Calculated properties

Formula	System	Theory	Remark	Result
hydrogen-passivated Si(111) surface with one H per outermost Si atom	surface Si atom (bonded to H and 3 Si; level with the surface's top heavy atom; one of 9 alike)	r2SCAN ΔSCF on r2SCAN+rVV10 geometries	-	core-level Si 2p3/2 binding energy (from the vacuum level, calibrated to one measured line) 104.18 eV; core-level Si 2p3/2 binding-energy shift (relative to the substrate's own line) 0.19 eV; initial-state part of the Si 2p3/2 shift (relative to the substrate's own line) -0.08 eV; final-state (screening) part of the Si 2p3/2 shift (relative to the substrate's own line) 0.27 eV
amorphous SiO2 with 2.1 OSiMe3 and 2.1 OH per nm²	surface Si atom (bonded to O and 3 C; 1.4 Å below the surface's top heavy atom; one of 3 alike)	PBEsol ΔSCF on r2SCAN+rVV10 geometries	its lab check passed, but had no case like this; one small patch, and a learned potential made the glass; the surface is metastable, as it has a lower form	core-level Si 2p3/2 binding energy (from the vacuum level, calibrated to one measured line) 105.82 eV; core-level Si 2p3/2 binding-energy shift (relative to the substrate's own line) -2.30 eV
bare, unpassivated NiSi(010) (space group No. 62, Pnma setting, b shortest)	surface Si atom (bonded to H, 4 Ni and Si; 0.1 Å above the adsorbate-free surface's top heavy atom; one of 2 alike) beside reacted AsH3 (split into AsH (on Ni and Si) and 2 × H (on Si)), adsorbed at an areal density of 0.89/nm²	r2SCAN ΔSCF on r2SCAN+rVV10 geometries	its lab check passed, but had no case like this; the thin slab distorts; the surface is metastable, as it has a lower form; other products may be lower	core-level Si 2p3/2 binding energy (from the Fermi level, calibrated to one measured line) 99.13 eV; core-level Si 2p3/2 binding-energy shift (relative to the substrate's own line) -0.44 eV; initial-state part of the Si 2p3/2 shift (relative to the substrate's own line) -0.55 eV; final-state (screening) part of the Si 2p3/2 shift (relative to the substrate's own line) 0.11 eV
bare CoSi2(111) slab whose topmost trilayer is Si–Co–Si	surface Si atom (bonded to 3 Co and 3 Si, and to O of the adsorbate; 0.1 Å below the adsorbate-free surface's top heavy atom) beside intact adsorbed SiMe3(OH), adsorbed at an areal density of 0.91/nm²	PBEsol ΔSCF on r2SCAN+rVV10 geometries	its lab check passed, but had no case like this	core-level Si 2p3/2 binding energy (from the Fermi level, calibrated to one measured line) 99.85 eV; core-level Si 2p3/2 binding-energy shift (relative to the substrate's own line) 0.27 eV